Crystal & Space group & Case & measured & Theory & Remark & Result \\
\hline
SrPb$_4$Te$_5$ (strontium lead telluride) & I4/mmm & - & - & HSE06 & - & theoretical minimum direct band gap 1.45 eV \\
M'-yttrium orthotantalate & - & - & YTaO4 (M' monoclinic, P2/c): density 7.55 g/cm³ (lightly doped phosphor) & r²SCAN & - & mass per unit volume 7.53 g/cm3; formation energy ΔE$_{cp}$ relative to the most competing phases -67 meV per atom; cohesive energy (E$_{coh}$) 7.47 eV per atom \\
lead niobate & C2/c & (100) surface plane & - & r²SCAN & - & VBM depth below vacuum 5.6 eV \\
Pb$_4$Bi$_3$Fe$_2$Cr$_3$O$_{16}$ & C2 & temperature: 300 & - & Boltzmann equation in PET-OMat, on a structure that the potential relaxed and DFT didn't & without scattering by spins & κ$_L$ along b at room temperature (BTE, MLIP) 0.93 W/mK; c-axis lattice thermal conductivity at room temperature from the Boltzmann transport equation with a machine-learned potential 0.60 W/mK \\
KInSb$_4$ (potassium indium antimonide) & C2 & (11$\bar{2}$) surface plane & - & r2SCAN+rVV10 & may be polar & surface energy 0.4 J m-2 \\
HgGe$_5$Si$_2$SbAs & C2 & - & - & r²SCAN & - & cell volume per atom 27 Å³/atom \\
V$_2$CoNi intermetallic & P4/mmm & - & - & PBEsol & - & shear modulus μ 87 GPa; Young's modulus 233 GPa \\
trifluoramine & P6$_3$ & (21$\bar{3}$1) surface plane & - & r2SCAN+rVV10 & - & surface energy 0.1 J m-2 \\